DFT results

1. bare monoclinic WO3(001) substrate, ordered monolayer of the carboxylic acid C19H38O2 (R-COOH → RCOO* + H*, R = octadecyl, H* on a surface anion), molecular coverage 1.84 nm⁻², 1 per periodic cell: optB88-vdW on rev-vdW-DF2 geometries (remark: not checked against measurements; protons moved, so the layer isn't quite the equation's product) energy change per molecule on reaction of the gas with the uncoated surface (negative if energy is released) -3.34 eV